Simulation summary

We ran PBEsol on a (11-20) slab of Ru2Rh2Co3 (R3m) (5.2 Å film) and found that its work function is 4.62 eV.
When a (100) slab of Sc4SbTe3 (I4/mmm) (14.5 Å film) is calculated with HISS, the mean density of states in a window of roughly ±0.2 eV centred on E_F is 0.475 states/eV per atom.
We ran PBEsol on Y2Ni2Sn (P4/mbm) and found that its V/N is 19.1 Å3/atom.
When mcbirneyite (Cu3V2O8) is calculated with r2SCAN+D3(BJ)-ATM, the maximum spin magnetic moment on a single atom is 0.690 μ_B.
When RuAsSe (P21) is calculated with PBEsol, the CBM effective mass is 0.66 m_0.
When Pd_Al^0 in Pd9Al2Bi (P4/mmm) (48-atom cell, from the pure elements) is calculated with PBEsol, the defect formation enthalpy ΔH_f is 2.74 eV.
We ran OFR2 on TaW2Mo8 (C2/m) and found that its mean density of states in a window of roughly ±0.4 eV centred on E_F is 0.543 states/eV per atom.
We ran r2SCAN on Lu2Pt (Pnma) and found that its V/N is 23.1 Å3/atom.
We ran r2SCAN+rVV10 on Cu_Co in Sr2CoO2Cl2 (I4/mmm) (1 in 5) and found that its mean density of states in a window of roughly ±0.4 eV centred on E_F is 0.051 states/eV per atom, its spin polarization near the Fermi level is -26.14 %, its net spin magnetic moment per cell is 10.99 μ_B and its maximum spin magnetic moment on a single atom is 2.486 μ_B.
We ran PBEsol on a (100) slab of RbNaO (P4/nmm) (6.1 Å film) and found that its computed smallest valence-to-conduction band gap at the same k-point is 0.944 eV.
We ran HSE06 on the (010) surface of Mn2SbVO6 (P21/c) (5.4 Å film) (remark: not the ground state) and found that its maximum spin magnetic moment on a single atom is 4.320 μ_B.
When Mg_Ti in TiIr4Zn2Ga (P4/mmm) (1 in 4) is calculated with PBEsol, the mean density of states in a window of roughly ±0.4 eV centred on E_F is 0.285 states/eV per atom.
We ran r2SCAN+D3(BJ) on P_Se (site 2 of 2) in Zr3S3Se2Te (P3m1) (25% P) and found that its lattice constant a is 3.721 angstrom, its lattice constant c is 18.45 angstrom, its mean dopant-site bond length (CN = 3) is 2.548 angstrom and its lattice volume change on a per-atom basis is -1.323 %.
When V_Pd^0 (next to 12 Pd) in FePd7 (Fm-3m) (32-atom cell) is calculated with HSE06, the mean density of states in a window of roughly ±0.4 eV centred on E_F is 0.530 states/eV per atom, the spin polarization near the Fermi level is -66.62 %, the net spin magnetic moment per cell is 24.3 μ_B and the maximum spin magnetic moment on a single atom is 3.846 μ_B.
We ran PBEsol on Sb_Mg^0 (site 2 of 5) in Mg15Sb (P-6m2) (48-atom cell) and found that its mean density of states in a window of roughly ±0.4 eV centred on E_F is 0.425 states/eV per atom.
When Li6Ac2As3P (Cm) is calculated with PBEsol, the longitudinal sound speed in the polycrystalline material is 4.442 km s⁻¹, the S-wave velocity of the polycrystalline material is 2.726 km s⁻¹ and the θ_D from elastic constants is 332.7 K.